First-principles data

formula	space group	system	method	remark	result
bare Cu(111)	-	C atom (in C4H10AlO; bonded to H, O and 2 C) of the adsorbed product of the step AlMe2(OiPr) → AlMe(OiPr)* + Me*, coverage 1.14 per nm²	r2SCAN on r2SCAN+rVV10 geometries	the product may have lower forms	Bader atomic charge q(C) in the electronic ground state 0.55 e; Q_Bader of C (final state, incl. core-hole charge) -0.56 e; change in adsorbate Bader electron population from the ground state to the core-hole state (overestimates electron transfer) 0.53
RuAl(110) (clean surface)	-	C atom (bonded to H, 2 C and Ru; C-C 1.42 to 1.43 Å, C-Ru 2.30 Å; one of 5 alike) of intact adsorbed RuCp2, coverage 1.00 × 10¹⁴ cm⁻²	r2SCAN on r2SCAN+rVV10 geometries	partly dissociated, with a bond stretched by over 18%; at best metastable, as a reacted form is lower	Bader atomic charge q(C) in the electronic ground state -0.12 e; Q_Bader of C (final state, incl. core-hole charge) -1.25 e; change in adsorbate Bader electron population from the ground state to the core-hole state (overestimates electron transfer) 0.83; initial-state ΔBE(C 1s) range across like atoms (max − min) 0.45 eV
H:Si₀.₅Ge₀.₅(100)-(2×1) with both atoms of every dimer singly H-terminated	-	C atom (in CH3Zn; bonded to 3 H and Zn) of reacted ZnMe2 (split into CH3Zn (on Ge) and CH3 (on Si)), coverage 0.82 × 10¹⁴ cm⁻²	r2SCAN on r2SCAN+rVV10 geometries	one random arrangement of the alloy; other products may be lower	Bader atomic charge q(C) in the electronic ground state -0.36 e
clean monoclinic HfO₂(001) surface	-	C atom (in C2H5; bonded to 3 H and C) of reacted AlEt3 (split into C4H10Al (on Hf and O) and C2H5 (on Hf)), coverage 0.95 × 10¹⁴ cm⁻²	r2SCAN on r2SCAN+rVV10 geometries	the surface is metastable, as it has a lower form; other products may be lower	Bader atomic charge q(C) in the electronic ground state 0.11 e; Q_Bader of C (final state, incl. core-hole charge) -1.09 e; change in adsorbate Bader electron population from the ground state to the core-hole state (overestimates electron transfer) 0.18
hydroxyl-covered anatase TiO₂(001) with a terminal OH density of 4.7 × 10¹⁴ cm⁻²	-	C atom (bonded to 2 H and 2 C; one of 4 alike) of intact adsorbed HexSH, coverage 0.78 × 10¹⁴ cm⁻²	r2SCAN on r2SCAN+rVV10 geometries	the real surface's full reconstruction is left out	Bader atomic charge q(C) in the electronic ground state 0.09 e; Q_Bader of C (final state, incl. core-hole charge) -1.04 e; change in adsorbate Bader electron population from the ground state to the core-hole state (overestimates electron transfer) 0.08; initial-state ΔBE(C 1s) range across like atoms (max − min) 0.60 eV
bare β-Si3N4(0001)	-	C atom (bonded to O and 2 C, and to N of the surface; one of 2 alike) of intact adsorbed hexafluoroacetylacetone (enol), coverage 0.67 per nm²	r2SCAN on r2SCAN+rVV10 geometries	the surface is metastable, as it has a lower form; at best metastable, as a reacted form is lower	Bader atomic charge q(C) in the electronic ground state 0.89 e; Q_Bader of C (final state, incl. core-hole charge) -0.16 e; change in adsorbate Bader electron population from the ground state to the core-hole state (overestimates electron transfer) 0.76; initial-state ΔBE(C 1s) range across like atoms (max − min) 0.34 eV
bare Ge(100) in the p(2×2) buckled-dimer reconstruction	-	C atom (in CO; bonded to O, and to Ge of the surface) of reacted W(CO)6 (split into C5O5W (on Ge) and CO (on Ge)), coverage 0.78 × 10¹⁴ cm⁻²	r2SCAN on r2SCAN+rVV10 geometries	other products may be lower; less sure, as electrons probably drifted into a level that the hole pulls down	Q_Bader of C (final state, incl. core-hole charge) 0.24 e; change in adsorbate Bader electron population from the ground state to the core-hole state (overestimates electron transfer) 0.84
distorted, bare (100) slab of cubic TaN	-	C atom (bonded to 3 H and N; one of 2 alike) of intact adsorbed HNMe2, coverage 0.65 × 10¹⁴ cm⁻²	r2SCAN on r2SCAN+rVV10 geometries	the thin slab distorts; the surface is metastable, as it has a lower form	Bader atomic charge q(C) in the electronic ground state 0.27 e; Q_Bader of C (final state, incl. core-hole charge) -0.82 e; change in adsorbate Bader electron population from the ground state to the core-hole state (overestimates electron transfer) 0.43; initial-state ΔBE(C 1s) range across like atoms (max − min) 0.07 eV
(101)-oriented α-cristobalite SiO₂ with a single-silanol surface concentration of 4.9 × 10¹⁴ cm⁻²	-	C atom (in C8H23OSb2Si2; bonded to 3 H and C) of the adsorbed product of the step O-Sb(OEt)2* + Sb(SiMe3)3 → O-Sb(OEt)(Sb(SiMe3)2)* + SiMe3(OEt) (earlier: Sb(OEt)3 binds at O-H and loses OEt as EtOH), coverage 0.61 × 10¹⁴ cm⁻²	r2SCAN on r2SCAN+rVV10 geometries	the product may have lower forms	Bader atomic charge q(C) in the electronic ground state 0.00 e
O-precovered Ru(0001) (0.25 ML, hcp sites, 2×2)	-	C atom (bonded to H, 2 C and Mo, and to Ru of the surface) of intact adsorbed Mo(C6H6)2, coverage 0.99 × 10¹⁴ cm⁻²	r2SCAN on r2SCAN+rVV10 geometries	partly dissociated, with a bond stretched by over 18%; at best metastable, as a reacted form is lower; a bond of the surface opens	Bader atomic charge q(C) in the electronic ground state -0.25 e; Q_Bader of C (final state, incl. core-hole charge) -1.24 e; change in adsorbate Bader electron population from the ground state to the core-hole state (overestimates electron transfer) 0.83
fluorinated wurtzite ZnO(10-10), with 11.9 F per nm²	-	C atom (in C2H6Al; bonded to 3 H and Al, and to Zn of the surface) of reacted AlMe2Cl (split into C2H6Al (on F, O and Zn) and Cl (on Zn)), coverage 0.75 per nm²	r2SCAN on r2SCAN+rVV10 geometries	the surface is metastable, as it has a lower form; other products may be lower	Bader atomic charge q(C) in the electronic ground state -0.86 e; Q_Bader of C (final state, incl. core-hole charge) -1.42 e; change in adsorbate Bader electron population from the ground state to the core-hole state (overestimates electron transfer) 0.27
bare NiSi(010), in the setting Pnma, whose b is the shortest axis	-	C atom (bonded to O and Cr; one of 5 alike) of intact adsorbed Cr(CO)6, coverage 0.89 per nm²	r2SCAN on r2SCAN+rVV10 geometries	the thin slab distorts; the surface is metastable, as it has a lower form; at best metastable, as a reacted form is lower; a charge-transfer final state, so the main line may lie higher	Q_Bader of C (final state, incl. core-hole charge) 0.28 e; change in adsorbate Bader electron population from the ground state to the core-hole state (overestimates electron transfer) 0.81
adsorbate-free Ir (111) facet	-	C atom (bonded to H, 2 C and Ru; C-C 1.42 to 1.44 Å, C-Ru 2.24 Å; one of 5 alike) of intact adsorbed RuCp2, coverage 0.98 × 10¹⁴ cm⁻²	r2SCAN on r2SCAN+rVV10 geometries	partly dissociated, with a bond stretched by over 18%; at best metastable, as a reacted form is lower; a charge-transfer final state, so the main line may lie higher	Q_Bader of C (final state, incl. core-hole charge) -1.23 e; change in adsorbate Bader electron population from the ground state to the core-hole state (overestimates electron transfer) 0.88
AlN(101̄0) (clean surface)	-	C atom (in C9H17HfN2; bonded to 3 H and N; 2.5 Å above the adsorbate-free surface's top heavy atom; one of 2 alike) of reacted HfCp(NMe2)3 (split into C9H17HfN2 (on Al and N) and C2H6N (on Al)), coverage 0.59 × 10¹⁴ cm⁻²	r2SCAN on r2SCAN+rVV10 geometries	other products may be lower	Bader atomic charge q(C) in the electronic ground state 0.32 e; Q_Bader of C (final state, incl. core-hole charge) -0.81 e; change in adsorbate Bader electron population from the ground state to the core-hole state (overestimates electron transfer) 0.19; initial-state ΔBE(C 1s) range across like atoms (max − min) 0.17 eV
hexagonal tantalum diboride (TaB₂)	P6/mmm, no. 191	Cᵢ, preferred site, C with 2 neighboring B, host B displaced from regular lattice positions	DFT-r2SCAN	the real crystal is probably full of vacancies, unlike this ideal one	C Bader charge -2.40 e; Bader atomic volume of carbon 9.4 Å^3
4H-silicon carbide	-	(Cᵢ + Fᵢ) complex, 4H polytype, charge -3, atom: C with 1 C at 1.49 Å and 4 Si at 1.71 to 2.18 Å, part of the defect	DFT-r2SCAN	-	ground-state q_Bader(C) -1.93 e
bare amorphous Al2O3	-	C atom (bonded to 3 H and Al, and to Al of the surface) of intact adsorbed AlMe3, coverage 0.90 per nm²	r2SCAN on r2SCAN+rVV10 geometries	one small patch, and a learned potential made the glass; at best metastable, as a reacted form is lower	Bader atomic charge q(C) in the electronic ground state -0.87 e; Q_Bader of C (final state, incl. core-hole charge) -1.43 e; change in adsorbate Bader electron population from the ground state to the core-hole state (overestimates electron transfer) 0.13
adsorbate-free Co (0001) facet	-	C atom (in CO; bonded to O, and to Co of the surface) of the adsorbed product of the step CCTBA → CO* + C11H10Co2O5* (CCTBA dissociates at its Co-C bond), coverage 1.19 × 10¹⁴ cm⁻²	r2SCAN on r2SCAN+rVV10 geometries	the product may have lower forms	Bader atomic charge q(C) in the electronic ground state 0.82 e; Q_Bader of C (final state, incl. core-hole charge) 0.14 e; spin magnetic moment localised on the carbon site in the ground state (GS) -0.03 μ_B; μ_spin(C) with the core hole -0.12 μ_B; change in adsorbate Bader electron population from the ground state to the core-hole state (overestimates electron transfer) 1.12
bixbyite Y₂O₃(111) fluorinated to 3.1 bridge-bonded F atoms nm⁻²	-	C atom (in C2H5S; bonded to 2 H, C and S) of reacted EtSH (split into C2H5S (on Y) and H (on O)), coverage 0.52 × 10¹⁴ cm⁻²	r2SCAN on r2SCAN+rVV10 geometries	other products may be lower	Bader atomic charge q(C) in the electronic ground state 0.01 e; Q_Bader of C (final state, incl. core-hole charge) -1.05 e; change in adsorbate Bader electron population from the ground state to the core-hole state (overestimates electron transfer) 0.18
bare β-Ga2O3(010)	-	C atom (in CHO2; bonded to H and 2 O) of reacted HCOOH (split into CHO2 (on Ga) and H (on O)), coverage 0.73 per nm²	r2SCAN on r2SCAN+rVV10 geometries	the surface is metastable, as it has a lower form; other products may be lower	Bader atomic charge q(C) in the electronic ground state 1.67 e
adsorbate-free Ta (110) facet	-	C atom (in C2H5Al; bonded to 3 H and Al) of reacted AlMe3 (split into C2H5Al (on Ta), H (on Ta) and CH3 (on Ta)), coverage 0.81 × 10¹⁴ cm⁻²	r2SCAN on r2SCAN+rVV10 geometries	other products may be lower	Bader atomic charge q(C) in the electronic ground state -0.79 e
adsorbate-free Pt (111) facet	-	C atom (in C11H10Co2O5; bonded to O and Co; C-O 1.14 Å, C-Co 1.75 Å) of the adsorbed product of the step CCTBA → CO* + C11H10Co2O5* (CCTBA dissociates at its Co-C bond), coverage 0.94 × 10¹⁴ cm⁻²	r2SCAN on r2SCAN+rVV10 geometries	the program warned about the relaxation's electronic state; the product may have lower forms	Bader atomic charge q(C) in the electronic ground state 1.02 e; Q_Bader of C (final state, incl. core-hole charge) 0.40 e; change in adsorbate Bader electron population from the ground state to the core-hole state (overestimates electron transfer) 0.97
one carbon atom introduced into the amorphous W₂C structure	-	in one cell, at the highest saddle of the easiest endless path, with nearby atoms W 1.92, W 1.92, W 2.07, W 2.13 Å away	DFT-r2SCAN	a learned potential made the glass	q_Bader(C) -1.33 e; approximate partial atomic volume of carbon 9.8 Å^3; largest shift in a host atom's position (one tungsten atom) 0.32 angstrom
clean C54 TiSi₂(001) surface	-	C atom (bonded to O and Co; one of 2 alike) of intact adsorbed dicobalt hexacarbonyl tert-butylacetylene, coverage 0.64 × 10¹⁴ cm⁻²	r2SCAN on r2SCAN+rVV10 geometries	the thin slab distorts; the surface is metastable, as it has a lower form; partly dissociated, with a bond stretched by over 18%	Bader atomic charge q(C) in the electronic ground state 1.04 e; Q_Bader of C (final state, incl. core-hole charge) 0.38 e; change in adsorbate Bader electron population from the ground state to the core-hole state (overestimates electron transfer) 0.97; initial-state ΔBE(C 1s) range across like atoms (max − min) 0.09 eV
TiN(100) (clean surface)	-	C atom (bonded to 3 H and N) of intact adsorbed HNEtMe, coverage 0.86 × 10¹⁴ cm⁻²	r2SCAN on r2SCAN+rVV10 geometries	the hole is probably overscreened in this small cell	Q_Bader of C (final state, incl. core-hole charge) -0.87 e; change in adsorbate Bader electron population from the ground state to the core-hole state (overestimates electron transfer) 0.60
hydroxylated SnO₂(110) surface of rutile carrying 4.7 terminal plus 4.7 bridging OH per nm²	-	C atom (in C2H5O; bonded to 2 H, O and C) of the adsorbed product of the step OH* + EtOH → OEt* + H2O, coverage 0.78 × 10¹⁴ cm⁻²	r2SCAN on r2SCAN+rVV10 geometries	the product may have lower forms	Bader atomic charge q(C) in the electronic ground state 0.53 e; Q_Bader of C (final state, incl. core-hole charge) -0.61 e; change in adsorbate Bader electron population from the ground state to the core-hole state (overestimates electron transfer) 0.17
adsorbate-free Mo (110) facet	-	C atom (in C4H11NSi; bonded to 3 H and C) of reacted SiH3(NEt2) (split into C4H11NSi (on Mo) and 2 × H (on Mo)), coverage 0.89 × 10¹⁴ cm⁻²	r2SCAN on r2SCAN+rVV10 geometries	other products may be lower	Bader atomic charge q(C) in the electronic ground state 0.00 e
fluorine-passivated Si(100)-2×1 surface with a single F on every dimer atom	-	C atom (bonded to 3 H and N; one of 8 alike) of intact adsorbed Ti(NMe2)4, coverage 0.85 × 10¹⁴ cm⁻²	r2SCAN on r2SCAN+rVV10 geometries	partly dissociated, with a bond stretched by over 18%; at best metastable, as a reacted form is lower	Bader atomic charge q(C) in the electronic ground state 0.37 e; Q_Bader of C (final state, incl. core-hole charge) -0.77 e; change in adsorbate Bader electron population from the ground state to the core-hole state (overestimates electron transfer) 0.12; initial-state ΔBE(C 1s) range across like atoms (max − min) 0.90 eV
ordered Hf₀.₅Zr₀.₅O₂	Pc, no. 7	(C_O + Ta_Hf) complex, polar orthorhombic phase, Hf and Zr in alternate (001) planes, charge +3, on the O site with 2 Hf at 2.04 to 2.13 Å and 1 Zr at 2.17 Å, atom: C with 2 O at 1.49 to 1.51 Å, 1 Ta at 2.04 Å and 1 Hf at 2.29 Å, part of the defect	DFT-r2SCAN	-	ground-state q_Bader(C) 0.04 e